[PET-MAD-S 1.6 (machine-learned potential)] Ni3IrSi4 in Pm, arsenic-on-silicon substitution (site 4 of 4), 1/16 substitution: substitution energy = 0.61 eV
[PBE+D3(BJ)] Zr3TaSe8 in P2/m, 2D slab, layer number N = 1: formation energy = -1.08 eV per atom
[DFT (PBEsol)] WC-type TaC (11-20) surface in P-6m2, 9.1 Å thick layer: surface energy = 2.86 J/m²; vs experiment: TaC (phase not stated): mean surface energy 1.29 J/m² (1373 K)
[HSE06@PBE] ZrO2 in P42/nmc: theoretical widest gap near the Fermi level = 6.096 eV, theoretical gap between filled and empty levels = 6.096 eV; vs experiment: band gap 5.8 eV (tetragonal)
[AM05] HfTa2NbN4 in P-6m2, titanium-on-hafnium substitution, 1/4 substitution: density of states within about 0.4 eV of the Fermi level = 0.256 states/eV per atom
[PBE0@PBE] KI (110) surface in Pm-3m, 15.4 Å thick layer: electron affinity = 1.44 eV; vs experiment: KI (Fm-3m): electron affinity 1.1 eV
[DFT (PBEsol)] BaZnAsF in P4/nmm, (100) surface, 8.4 Å film: mean distance to the nearest neighbour = 2.495 Å, distance between the film's outermost nuclei = 6.541 Å, shortest distance between two atoms = 2.409 Å
[DFT (PBE)] MnAu2 (001) surface in I4/mmm, 4.3 Å thick layer (remark: doubtful: it includes the strain energy of another functional's geometry): surface energy = 1.03 J/m²
[r2SCAN meta-GGA] NaLiTa2O6 in R3, neutral Na vacancy, 40-atom cell: mean outward shift of the defect site's first shell of neighbours = 0.034 Å, largest shift of a host atom = 0.289 Å
[DFT (PBE)] YInScAlN4 in Cm: static dielectric constant = 12.6
[DFT-LDA] KIn4 in I4/mmm, (100) surface, 9.9 Å film: density of states within about 0.2 eV of the Fermi level = 0.538 states/eV per atom
[DFT-LDA] HfSnS2Se2, Cl substituting for S in a sheet, 12.5% Cl (remark: doubtful): work function = 5.76 eV